DFT results

1. Cu2 Ir1 [P-3m1]: PET-OMAD-S (machine-learned potential) volume 12.5 A^3/atom
2. As4 Ga4 Sc1 Ta2 Y1 [C222], -1% axial strain in the [100] direction: PBEsol volume 17.1 A^3/atom